Calculated properties

| formula | symmetry | case | functional | calculated direct gap E_g,dir [eV] |
|---|---|---|---|---|
| SrBiO2I | Cmcm | -1% uniaxial strain along [100] | r²SCAN | 3.777 |